Crystal, Space group, Case, Functional, Remark, Seebeck coefficient at 900 K and a carrier concentration of 1e+18 cm⁻³ [μV/K], Seebeck coefficient at 900 K and a carrier concentration of 1e+19 cm⁻³ [μV/K], Seebeck coefficient at 900 K and a carrier concentration of 1e+20 cm⁻³ [μV/K], Seebeck coefficient at 900 K and a carrier concentration of 1e+21 cm⁻³ [μV/K]
CsAl(SO4)2, P-3m1, holes, r2SCAN with spin–orbit coupling, -, 862, 664, 465, 265
Ag2W2O7, No. 2, hole-type charge carriers, HSE06 with spin–orbit coupling, -, 761, 563, 365, 167
MgBeSi2As4, No. 82, electrons in the conduction band, HSE06 with spin–orbit coupling, -, -624, -428, -250, -117
NH4Al(CO3)(OH)2, No. 62, hole-type charge carriers, r2SCAN with spin–orbit coupling, "The holes are so heavy that they may hop rather than move in bands, which the calculation assumes", 807, 609, 411, 212
ZnSnF4, No. 2, electrons in the conduction band, HSE06 with spin–orbit coupling, -, -611, -414, -227, -113
Ca2P2Se6, P21/c, holes, r2SCAN with spin–orbit coupling, -, 777, 579, 380, 181
NbVO5, No. 62, hole-type charge carriers, r2SCAN with spin–orbit coupling, -, 792, 594, 395, 200
Li2TaO3, No. 12, hole-type charge carriers, r2SCAN with spin–orbit coupling, "The undoped crystal's own electrons and holes change the coefficient by 10 μV/K or more up to 10¹⁸ per cm³ at 600 K and up to 10¹⁹ at 900 K, and the second set's often at heavier doping and lower temperature too. Those values hang on the gap, and on giving electrons and holes the same relaxation time. r2SCAN usually makes a gap too narrow. HSE06 gives these bands a gap of 1.46 eV", 44, 240, 353, 177
LiSi, I41/a, holes, HSE06 with spin–orbit coupling, -, -30, 38, 221, 106
InS, No. 139, electrons in the conduction band, r2SCAN with spin–orbit coupling, "The undoped crystal's own electrons and holes change the coefficient by 10 μV/K or more up to 10¹⁹ per cm³ at 600 K and up to 10²⁰ at 900 K, and the second set's often at heavier doping and lower temperature too. Those values hang on the gap, and on giving electrons and holes the same relaxation time. r2SCAN usually makes a gap too narrow. HSE06 gives these bands a gap of 0.63 eV", -22, -109, -213, -76
Pd3P2Se6S2, P-3m1, electrons, r2SCAN with spin–orbit coupling, -, -684, -488, -297, -131
YNbPd2Sn2, Pmn21, electrons, r2SCAN with spin–orbit coupling, "The undoped crystal's own electrons and holes change the coefficient by 10 μV/K or more up to 10¹⁹ per cm³ at 600 K and up to 10²⁰ at 900 K, and the second set's often at heavier doping and lower temperature too. Those values hang on the gap, and on giving electrons and holes the same relaxation time. HSE06 gives these bands a gap of 0.54 eV", -87, -155, -285, -138